Computed values

Crystal & Symmetry & Case & Theory & Remark & Result \\
\hline
alpha-As₂Se₃ & - & B interstitial defect (Bᵢ) & r²SCAN+rVV10 & - & Bader charge on B for defect charge state q = +3 0.99 e; Bader charge on B for defect charge state q = +1 0.63 e; Bader charge on B for defect charge state q = 0 0.63 e; Bader charge on B for defect charge state q = -1 0.64 e \\
2H-MoS2 & P63/mmc & interstitial B & r²SCAN+rVV10 & - & Bader charge on B for defect charge state q = +3 1.34 e; Bader charge on B for defect charge state q = +2 1.30 e; Bader charge on B for defect charge state q = +1 1.25 e; Bader charge on B for defect charge state q = -1 0.40 e; Bader charge on B for defect charge state q = -2 0.29 e \\
hydrogen-terminated 4H-SiC(112̄0) surface & - & neutral B atom on Si's site, surface cell area 1.07 nm² & r²SCAN+rVV10 & - & Bader charge of the B atom (in the top atomic layer) 1.86 e; Bader charge of the B atom (in the third atomic layer) 1.72 e; Bader charge of the B atom (in the fourth atomic layer) 1.72 e; Bader charge of the B atom (in the fifth atomic layer) 1.72 e; Bader charge of the B atom (in the top atomic layer, without that site's H) 1.98 e \\
argutite (GeO₂) & - & substitutional B on the Ge site (B_{Ge}) & r2SCAN meta-GGA & this charge state isn't settled & Bader charge on B for defect charge state q = +3 2.44 e; Bader charge on B for defect charge state q = +2 2.45 e; Bader charge on B for defect charge state q = -1 2.44 e \\